Calculated properties

Q: What does HSE06 ΔSCF on r²SCAN+rVV10 geometries give for a Zn atom (bonded to 2 Cl) of gaseous zinc dichloride (ZnCl2) (isolated molecule) (remark: its lab check passed, but lacked some of these elements)?
A: The core-level Zn 2p3/2 binding-energy shift (relative to Zn bonded to 2 C in gaseous ZnMe2) is 2.14 eV.

Task: estimate the B2GP-PLYP-D3(BJ)//ωB97X-D3(BJ) result for gaseous ReBr2 (name: rhenium dibromide) (remark: not checked against measurements).
Answer: vertical ionization energy 9.00 eV, adiabatic ionization energy 8.57 eV, vertical electron affinity 2.34 eV, adiabatic electron affinity 2.35 eV and anion vertical detachment energy 2.37 eV

Task: estimate the rev-vdW-DF2 result for the band of the bend of CH bonded to two C and Hf (mixed with the C-C stretch of CH bonded to two C and Hf; the highest in wavenumber of 6 such; 2 modes per cell) at the reacting site after the step Si-H* + HfCp(NMe2)3 → Si-Hf(C5H5)(NMe2)2* + HNMe2 on (2×1)-reconstructed Si(100) surface with each dimer atom capped by a single H (1.2 nm² cell) (remark: not checked against measurements; the product may have lower forms).
Answer: infrared intensity (per cell, field normal to the surface) 5.7 km/mol

Q: What does scalar-relativistic LDA give for a free pair of neutral carbon and nickel atoms (lowest electronic state found, spin-unrestricted) (remark: unlike r2SCAN's)?
A: The net number of unpaired spins (0.7 Å apart) is 0.00, the net number of unpaired spins (0.8 Å apart) is 0.00, the net number of unpaired spins (0.9 Å apart) is 0.00, the net number of unpaired spins (1 Å apart) is 0.00 and the net number of unpaired spins (1.1 Å apart) is 0.00.

Task: estimate the HSE06 on r²SCAN geometries result for an In atom (neighbours O at 2.10, 2.11, 2.12, 2.14 and 2.15 Å; nearest metal Ga at 2.93 Å; 4.26 Å from the defect) at an O vacancy holding two H (charge +1; as two H on metals; the missing O was bonded to 1 In and 2 Ga; nearest metals Ga at 1.8 Å, In at 2.4 Å, In at 3.1 Å, Ga at 3.3 Å and Ga at 3.4 Å) in amorphous In-Ga oxide (In:Ga = 1:2) (remark: a learned potential made the glass; this form is never the stable one in HSE06).
Answer: net s spin on the atom (in its PAW sphere) 0.001 electrons, net p spin on the atom (in its PAW sphere) 0.001 electrons and net d spin on the atom (in its PAW sphere) 0.000 electrons

Q: What does a collision-limit estimate on ωB97M-V//PBE0-D3(BJ) give for the gas-phase reaction AlBr3(PH3) → AlBr3 + PH3 (remark: not checked against measurements)?
A: The log10 of an upper bound on the high-pressure rate constant in s⁻¹ (200 °C) is 9.4, the log10 of an upper bound on the high-pressure rate constant in s⁻¹ (300 °C) is 10.8 and the log10 of an upper bound on the high-pressure rate constant in s⁻¹ (400 °C) is 11.8.

Q: What does r²SCAN+rVV10 give for the band of the Al-F stretch of F bonded to Al (mixed with the motion of the slab's own bonds; 7 modes per cell) on fluorinated α-Al2O3(0001), with 5.1 terminal F and 5.1 bridging F per nm² (1.4 nm² cell)?
A: The mean length of the stretching bonds is 1.628 Å and the Cartesian force constant between the bond's two atoms (along the bond) is 31.1 eV/Å².

Q: What does CCSD(T)//PBE0-D3(BJ) give for the gas-phase reaction InMe2(tBu) → InMe2 + tBu (remark: not checked against measurements)?
A: The bond dissociation enthalpy at 298 K is 222.9 kJ/mol.

Q: What does r²SCAN+rVV10 give for the reaction P=O + HF → P(F)-OH of one molecule with one P=O bond in P-doped silica glass (PSG, atomic P/Si = 1/8, Si32P4O74 supercell) (at one 1.45 Å bond picked for a low transition state, with the attacked P bonded to 4 O, and the double bond's O to 1 P, in the product) (remark: the glass is a bond-switching model)?
A: The Bader charge of the attacked P is 3.80 e, the Bader charge of the double bond's O is -1.38 e, the Bader charge of the molecule's F is -0.82 e and the Bader charge of the transferred H is 0.66 e.

Q: What does LAK with a full core hole on r²SCAN geometries give for an O atom (neighbours Ga at 1.84 Å (which has 4 O), Ga at 1.87 Å (4 O), Zn at 1.97 Å (4 O)) in a-InGaZnO4 cooled at a rate of 3 × 10¹² K/s (defect-free, quenched sample 4, 1 eV broadening, energy scale calibrated to ZnO's measured peak) (remark: such values missed their lab check; a learned potential made the glass)?
A: The onset of the O K-edge absorption (where the cross-section reaches 0.25 Mb) is 532.59 eV, the centroid of the O K-edge absorption (over 528 to 548 eV) is 538.57 eV and the peak energy of the O K-edge absorption (the only peak) is 535.4 eV.

Task: estimate the r2SCAN meta-GGA result for RuAl(110)/TiN(111) CSL heterointerface (Ti-terminated TiN) with interstitial B (one solute atom per 1.64 nm², matched at 13:21 surface cells, rotated by 11.3°, TiN strained by 1.7% and -1.2%) (remark: this method missed its lab check; an idealized interface, with no sites tried inside the TiN; the conductor would break within itself first).
Answer: Rice-Wang change in the work of separation per solute atom (negative if embrittling) (solute on the RuAl fracture surface) -0.08 eV and change in the work of separation per area (solute on the RuAl fracture surface) -0.01 J/m²

Task: estimate the ωB97M-V//ωB97X-D3(BJ) result for gaseous MoF4⁻ (quartet, anion of: molybdenum tetrafluoride) (remark: the doublet is spin-contaminated, so the true gap may differ much).
Answer: electronic energy of the doublet relative to the quartet 0.44 eV

Task: estimate the rev-vdW-DF2 result for BH2OC(CF3)(CHC(CF3)(O)) on Ir(111) (remark: a bond is so stretched that an adsorbate may be little more than its pieces; some starts fell apart, so it may be short-lived).
Answer: longest O-C bond length within the adsorbate 1.49 Å, longest C-C bond length within the adsorbate 1.54 Å and longest C-F bond length within the adsorbate 1.36 Å

Q: What does RPBE give for tantalum substituted for silicon at the (112)[1-10] symmetrical tilt grain boundary in C11b-structured MoSi2 (one solute atom per 0.82 nm²) (remark: not checked against measurements)?
A: The Rice-Wang change in the work of separation per solute atom (negative if embrittling) (solute at its most stable site on either fracture surface) is 0.34 eV.

Q: What does r2SCAN meta-GGA give for BaTiSe3 (P63/mmc) (r2SCAN structure) (remark: without dispersion, so weakly bound layers or chains may lie too far apart)?
A: The ballistic conductance per area (across the (0001) plane) is 0.0997 ×10¹⁵ S/m², the ballistic conductance per area (across the (10-10) plane) is 0.0525 ×10¹⁵ S/m², the ballistic conductance per area (across the (11-20) plane) is 0.0528 ×10¹⁵ S/m² and the ballistic conductance per area (across the (10-11) plane) is 0.0828 ×10¹⁵ S/m².

Task: estimate the r²SCAN+rVV10 result for the copper (100) surface with a quarter of its top-layer atoms replaced by palladium (remark: the added element's arrangement is assumed).
Answer: work function 4.77 eV

Task: estimate the r2SCAN meta-GGA result for silicon(IV) oxide (SiO2) (No. 152) (α-quartz structure, in shear on (10-11) along [-12-10], other stresses relaxed) (remark: the indices depend on the axes' setting, which may be turned 180° about c from the usual one).
Answer: true shear stress (at 1.4% shear strain) 0.82 GPa, true shear stress (at 3.5% shear strain) 2.02 GPa, true shear stress (at 7% shear strain) 4.02 GPa, true shear stress (at 10.5% shear strain) 5.98 GPa, true shear stress (at 14% shear strain) 7.93 GPa and true shear stress (at 17.5% shear strain) 9.92 GPa

Q: What does HSE06 ΔSCF on r²SCAN geometries give for the Ge–vacancy complex (Ge_{Si}–V_{N}) in beta-trisilicon tetranitride (No. 176) (charge +1, on the N site with 3 Si at 1.73 to 1.74 Å, atom: Si with 3 N at 1.72 to 1.75 Å, 1.7 Å from the defect) (remark: such values missed their lab check; the frozen core may make Si's shifts 10 to 20% too large)?
A: The core-level Si 2p binding-energy shift (relative to the perfect crystal) is 0.29 eV.

Task: estimate the r²SCAN+rVV10 result for polar orthorhombic (Pca21) ZrO2 with La on 3.12% of the cation sites and F on 1.56% of the anion sites (stress-free, one quasi-random Zr31LaO63F cell, uniform polarization reversal with the polar and spacer layers swapping roles) (remark: this method missed its lab check; real films switch at far lower fields).
Answer: intrinsic coercive field from the path's steepest slope (forward) 9.8 MV/cm and intrinsic coercive field from the path's steepest slope (backward) 8.3 MV/cm

Task: estimate the rev-vdW-DF2 result for CH2CO(ads) on IrSi(011) (b < a < c setting) with outermost Si layer (remark: this method missed its lab check).
Answer: adsorption energy (negative if bound) -2.06 eV and formation energy (against CH4(g), H2O(g) and H2(g)) 1.80 eV

Q: What does r²SCAN+rVV10 give for the (110) 180° DW in polar Pca21-phase ZrO2 (with the tetragonal pattern kept and the polar layers shifted by half a cell) (remark: not checked against measurements)?
A: The wall energy is 333.6 mJ/m², the barrier for the whole wall to move one step (with oxygen staying in its cation tetrahedron) is 12.2 mJ/m², the field that removes the barrier for the whole wall to move at 0 K (with oxygen staying in its cation tetrahedron) is 0.77 MV/cm, the change in polarization across the wall (with oxygen staying in its cation tetrahedron) is 107.4 μC/cm² and the expansion across the wall is 6 pm.

Q: What does rev-vdW-DF2 give for the reaction SiBr2N(CH3)2* → SiBrN(CH3)2* + Br* on Si-terminated TiSi(210) (axes b < c < a)?
A: The Si-Br distance in the transition state (breaking bond) is 2.89 Å, the magnitude of the transition state's imaginary frequency (rigid slab) is 31 cm-1, the net Bader charge on the adsorbate in the transition state is -0.73 e and the zero-point correction to the forward barrier is 0.00 eV.

Task: estimate the r²SCAN with a full core hole result for an O atom (neighbours In at 2.16 Å (which has 5 O), In at 2.16 Å (6 O), In at 2.19 Å (5 O), In at 2.29 Å (5 O)) in amorphous indium gallium zinc oxide with an atomic ratio of In:Ga:Zn = 10:1:1 (defect-free, quenched sample 3, 1 eV broadening, energy scale calibrated to ZnO's measured peak) (remark: not checked against measurements; a learned potential made the glass).
Answer: peak cross-section of the O K-edge absorption (1st of 2 peaks) 0.90 Mb and peak cross-section of the O K-edge absorption (2nd of 2 peaks) 1.08 Mb

Task: estimate the DD-PBE0 result for substitutional N at the O site in a-InGaZnO with In:Ga:Zn = 4:2:3 (at an O site originally bonded to Ga at 1.83 Å, Zn at 2.03 Å, In at 2.18 Å) (remark: a learned potential made the glass; not checked against measurements, and a related check on crystals missed; one site in one model).
Answer: transition level below conduction band (+1/-1) 0.86 eV and transition level above valence band (+1/-1) 2.14 eV